[r²SCAN+rVV10] C9H10Br3NO in No. 2: mean Bader atomic volume of carbon = 8.2 Å^3, mean Bader atomic volume of hydrogen = 6.0 Å^3, mean Bader atomic volume of oxygen = 16.3 Å^3, mean Bader atomic volume of nitrogen = 9.8 Å^3, mean Bader atomic volume of bromine = 33.0 Å^3
[r²SCAN+rVV10] C18H28Br2 in P-1: mean Bader atomic volume of carbon = 9.0 Å^3, mean Bader atomic volume of hydrogen = 6.8 Å^3, mean Bader atomic volume of bromine = 32.9 Å^3
[DFT-r2SCAN] Hf3Ti2In intermetallic in No. 65: mean Bader atomic volume of hafnium = 21.7 Å^3, mean Bader atomic volume of titanium = 15.7 Å^3, mean Bader atomic volume of indium = 27.4 Å^3
[DFT-r2SCAN] scandium aluminum chromium sulfide ScAlCr2S6 in No. 146: mean Bader atomic volume of scandium = 9.9 Å^3, mean Bader atomic volume of aluminum = 4.6 Å^3, mean Bader atomic volume of chromium = 9.9 Å^3, mean Bader atomic volume of sulfur = 24.5 Å^3
[DFT-r2SCAN] sodium yttrium scandium sulfide Na3YSc2S6 in No. 12: mean Bader atomic volume of sodium = 9.1 Å^3, mean Bader atomic volume of yttrium = 14.0 Å^3, mean Bader atomic volume of scandium = 10.2 Å^3, mean Bader atomic volume of sulfur = 31.6 Å^3
[DFT-r2SCAN] AuGd2Mg3Pd2Y in No. 38: mean Bader atomic volume of gadolinium = 20.1 Å^3, mean Bader atomic volume of yttrium = 17.5 Å^3, mean Bader atomic volume of magnesium = 8.1 Å^3, mean Bader atomic volume of palladium = 37.1 Å^3, mean Bader atomic volume of gold = 43.5 Å^3
[r²SCAN+rVV10] francium iron gallium sulfide Fr4FeGa3S8 in No. 1: mean Bader atomic volume of francium = 42.8 Å^3, mean Bader atomic volume of iron = 12.0 Å^3, mean Bader atomic volume of gallium = 12.2 Å^3, mean Bader atomic volume of sulfur = 34.7 Å^3
[DFT-r2SCAN] Fe4Pt15Cu intermetallic in No. 123: mean Bader atomic volume of iron = 9.5 Å^3, mean Bader atomic volume of platinum = 16.3 Å^3, mean Bader atomic volume of copper = 10.1 Å^3
[DFT-r2SCAN] Y12Co5Ga intermetallic in No. 71: mean Bader atomic volume of yttrium = 20.5 Å^3, mean Bader atomic volume of cobalt = 28.0 Å^3, mean Bader atomic volume of gallium = 42.2 Å^3
[r²SCAN+rVV10] C8H11Cl3CuN4O3 in P-1: mean Bader atomic volume of copper = 11.6 Å^3, mean Bader atomic volume of carbon = 8.5 Å^3, mean Bader atomic volume of oxygen = 18.9 Å^3, mean Bader atomic volume of nitrogen = 12.9 Å^3, mean Bader atomic volume of hydrogen = 4.0 Å^3, mean Bader atomic volume of chlorine = 29.9 Å^3
[DFT-r2SCAN] HfPd5Zn intermetallic in No. 123: mean Bader atomic volume of hafnium = 12.4 Å^3, mean Bader atomic volume of palladium = 17.7 Å^3, mean Bader atomic volume of zinc = 11.5 Å^3
[r²SCAN+rVV10] CsYGeSe3 in P21/m: mean Bader atomic volume of cesium = 37.4 Å^3, mean Bader atomic volume of yttrium = 15.0 Å^3, mean Bader atomic volume of germanium = 19.7 Å^3, mean Bader atomic volume of selenium = 37.7 Å^3
[DFT-r2SCAN] Ag4TeS in Imma: mean Bader atomic volume of silver = 20.7 Å^3, mean Bader atomic volume of tellurium = 29.9 Å^3, mean Bader atomic volume of sulfur = 20.5 Å^3
[r²SCAN+U] K2Sr3Mn2(P2O7)3 in P21: mean Bader atomic volume of potassium = 20.9 Å^3, mean Bader atomic volume of strontium = 16.8 Å^3, mean Bader atomic volume of manganese = 11.8 Å^3, mean Bader atomic volume of phosphorus = 2.8 Å^3, mean Bader atomic volume of oxygen = 16.3 Å^3
[r²SCAN+rVV10] potassium silver cadmium chloride KAgCd2Cl6 in No. 15: mean Bader atomic volume of potassium = 20.3 Å^3, mean Bader atomic volume of silver = 23.8 Å^3, mean Bader atomic volume of cadmium = 19.9 Å^3, mean Bader atomic volume of chlorine = 32.7 Å^3
[r²SCAN+rVV10] C5H17N2NaO11P2 in No. 2: mean Bader atomic volume of sodium = 8.6 Å^3, mean Bader atomic volume of carbon = 8.6 Å^3, mean Bader atomic volume of phosphorus = 3.5 Å^3, mean Bader atomic volume of oxygen = 17.6 Å^3, mean Bader atomic volume of nitrogen = 13.3 Å^3, mean Bader atomic volume of hydrogen = 2.8 Å^3
[r²SCAN+rVV10] cesium gold bromide Cs3Au2Br7 in No. 139: mean Bader atomic volume of cesium = 37.8 Å^3, mean Bader atomic volume of gold = 19.8 Å^3, mean Bader atomic volume of bromine = 34.9 Å^3
[DFT-r2SCAN] MgHfIrIn intermetallic in No. 99: mean Bader atomic volume of magnesium = 5.9 Å^3, mean Bader atomic volume of hafnium = 14.3 Å^3, mean Bader atomic volume of iridium = 26.9 Å^3, mean Bader atomic volume of indium = 28.2 Å^3
[DFT-r2SCAN] FeCo3Al2 intermetallic in No. 123: mean Bader atomic volume of iron = 10.6 Å^3, mean Bader atomic volume of cobalt = 15.8 Å^3, mean Bader atomic volume of aluminum = 5.3 Å^3
[r²SCAN+U] sodium yttrium molybdenum oxide Na3Y2MoO6 in No. 12: mean Bader atomic volume of sodium = 8.2 Å^3, mean Bader atomic volume of yttrium = 12.2 Å^3, mean Bader atomic volume of molybdenum = 13.2 Å^3, mean Bader atomic volume of oxygen = 15.7 Å^3
[DFT-r2SCAN] actinium zinc vanadium nitride AcZn2VN4 in No. 121: mean Bader atomic volume of zinc = 11.1 Å^3, mean Bader atomic volume of actinium = 20.6 Å^3, mean Bader atomic volume of vanadium = 7.8 Å^3, mean Bader atomic volume of nitrogen = 13.8 Å^3
[r²SCAN+rVV10] KTl2VS4 in Pmn21: mean Bader atomic volume of potassium = 22.4 Å^3, mean Bader atomic volume of thallium = 32.0 Å^3, mean Bader atomic volume of vanadium = 10.0 Å^3, mean Bader atomic volume of sulfur = 34.8 Å^3
[r²SCAN+rVV10] SbSnTe2 in No. 123: mean Bader atomic volume of tin = 25.6 Å^3, mean Bader atomic volume of antimony = 29.1 Å^3, mean Bader atomic volume of tellurium = 35.0 Å^3
[r²SCAN+rVV10] C15H14O4S in P-1: mean Bader atomic volume of carbon = 10.2 Å^3, mean Bader atomic volume of hydrogen = 6.2 Å^3, mean Bader atomic volume of oxygen = 17.2 Å^3, mean Bader atomic volume of sulfur = 6.8 Å^3